DFT results

(105) tetragonal AuZr2 surface in I4/mmm; r2SCAN; vacuum work function 3.86 eV
orthorhombic Ru5Si3Zr2 in Cmc21; r2SCAN; mass density 8.65 g/cm^3; decomposition energy ΔEd (compound minus competing phases) 50 meV atom⁻¹; cohesive energy of the solid 6.42 eV atom⁻¹; total DOS at the Fermi energy 0.62 per eV per atom
(0001) 1T-zirconium ditelluride surface in P-3m1; r2SCAN; ΔE_H* (r2SCAN) 0.95 eV
monoclinic HgNa2SiTe4 in C2; r²SCAN+rVV10; cell volume per atom 32.0 A^3/atom
cubic CMo3Ni3 in Fd-3m; r2SCAN (remark: the magnetic order is undecided); maximum atomic magnetic moment μ_max 0.20 μB; magnetization 0.10 T; absolute spin polarisation at the Fermi level 15 %; magnetic energy difference ΔE = E_other − EFM (lowest-energy other order) 1 meV per magnetic atom
tetragonal Ca27O53S in I4mm; r2SCAN; mass density 3.23 g/cm^3; decomposition energy ΔEd (compound minus competing phases) 196 meV atom⁻¹; cohesive energy of the solid 4.65 eV atom⁻¹
(110) cubic Gd6Zn23 surface in Fm-3m; RPBE; *OH adsorption energy ΔE from RPBE -2.12 eV; E_ads(Cl) from RPBE -2.71 eV; difference in adsorption energy (Cl minus OH) calculated with the RPBE functional -0.596 eV
(331) Heusler GaNi2Ta surface, NM calculation; r2SCAN; surface energy σ 2.15 J m⁻²